Task: estimate the r²SCAN result for LaNbO<sub>3</sub>(TeO<sub>3</sub>) (space group No. 2).
Answer: highest polar longitudinal frequency 946 cm-1

Q: What does r²SCAN give for AlSbO4 (space group I41md)?
A: The highest polar longitudinal frequency is 830 cm-1.

Task: estimate the r²SCAN+rVV10 and HSE06 result for C<sub>13</sub>H<sub>14</sub>Cl<sub>2</sub>CoN<sub>2</sub> (space group No. 44).
Answer: highest polar longitudinal frequency 3451 cm-1

Q: What does r²SCAN and HSE06 give for La<sub>2</sub>CrO<sub>2</sub>Se<sub>2</sub> (space group No. 2)?
A: The highest polar longitudinal frequency is 542 cm-1.